Computed values

- hexagonal Hf4AlGeN2 (P-6m2, No. 187): r2SCAN lightness (L*) 76, colour parameter a* 3, color parameter b* -3, C* (CIELAB color) 4
- tetragonal Hf4NiSi (I422, No. 97): r2SCAN closest Ni–Si contact distance 2.66 Å, closest Hf–Ni contact distance 2.75 Å
- tetragonal YIr2Sn2 (P4/nmm, No. 129): r2SCAN Y-4d N(EF) per eV per Y atom 0.72, Ir-5d N(EF) per eV per Ir atom 0.45, Sn-5s N(EF) per eV per Sn atom 0.027, Sn-5p N(EF) per eV per Sn atom 0.35
- Ba2MgIn7 (P-4m2): r2SCAN bulk resistivity times mean free path along the axis where the product is largest 69.8 ×10⁻¹⁶ Ω m²
- triclinic Co4NiRh (P-1, No. 2): r2SCAN Co-3d N(EF) per eV per Co atom 0.85, Ni-3d N(EF) per eV per Ni atom 0.82, Rh-4d N(EF) per eV per Rh atom 0.65
- Mn4OF8 (Cc): r2SCAN+U electron density-of-states effective mass 12 m₀, effective density of states for electrons at T = 300 K 1e+21 cm^-3, gap to the next-higher conduction band in the same spin channel 0.00 eV, mh 18 m₀, hole density-of-states effective mass 14 m₀, effective density of states for holes at T = 300 K 1.3e+21 cm^-3
- hexagonal CsSb4O6Br (P6/mmm, No. 191): r2SCAN+rVV10 shifted to the HSE06 gap direct absorption onset at α = 1 μm⁻¹ 4.10 eV, calculated E_onset − Eg 0.33 eV, direct absorption onset at α = 10 μm⁻¹ 4.15 eV, direct optical absorption coefficient α at λ = 589 nm 0.00 per μm, ideal solar cell efficiency η (thickness L = 0.5 μm, direct absorption) 0.0 %
- C4H3AgN2O (P21/c): HSE06 calculated bandgap energy 3.8 eV
- monoclinic SrCaGaGeN (P21/m, No. 11): r2SCAN bulk modulus B 57 GPa
- orthorhombic HfTiMn (Amm2, No. 38): r2SCAN average volume of hafnium atoms by Bader partitioning 18.4 Å3, average volume of titanium atoms by Bader partitioning 14.7 Å3, average volume of manganese atoms by Bader partitioning 19.2 Å3
- Na5AgF6 (C2/m): r2SCAN ⟨q_Bader⟩(Na) 0.89 e, ⟨q_Bader⟩(Ag) 0.70 e, ⟨q_Bader⟩(F) -0.86 e
- rhombohedral Li3Ce3PaSe8 (R-3m, No. 166): r2SCAN+rVV10 shifted to the HSE06 gap calculated E_onset − Eg 0.13 eV, direct absorption onset at α = 10 μm⁻¹ 3.90 eV, direct optical absorption coefficient α at λ = 589 nm 6.0 per μm, ideal solar cell efficiency η (thickness L = 0.5 μm, direct absorption) 23.9 %
- tetragonal Y2Pd3AuSn4 (P-4m2, No. 115): r2SCAN formation enthalpy -0.7 eV per atom
- monoclinic Rb3Pu(PO4)2 (C2/m, No. 12): r2SCAN+U average volume of rubidium atoms by Bader partitioning 25.3 Å3, average volume of plutonium atoms by Bader partitioning 18.9 Å3, average volume of phosphorus atoms by Bader partitioning 2.8 Å3, average volume of oxygen atoms by Bader partitioning 17.0 Å3
- BaNiGa3 (I4mm): r2SCAN Ga 4p orbital occupancy per atom 2.3, gallium 4p band centre (filled states only, Fermi level at zero) -2.68 eV
- tetragonal Ba2AgZn (P4/mmm, No. 123): r2SCAN EFG Vzz (Ba) -0.26 ×10²¹ V/m², asymmetry parameter η of the Ba EFG tensor 0.14, unsigned quadrupole coupling constant (QCC) of Ba 1.47 MHz, highest zero-field quadrupole resonance frequency of the Ba nuclei 0.737 MHz, EFG Vzz (Ag) 2.40 ×10²¹ V/m², asymmetry parameter η of the Ag EFG tensor 0.00